{"compound": "O at the Σ3 (111)[1-10] symmetric tilt grain boundary (coherent twin) in fcc Cu", "system": "interstitial, 3.01 solute atoms per nm²", "method": "DFT (r2SCAN)", "shortest O–Cu interatomic distance [angstrom]": 1.95, "Bader-analysis charge state of the oxygen solute (negative = electrons gained) [e]": -1.16, "grain boundary expansion relative to the clean boundary, measured along the boundary normal [angstrom]": 0.22}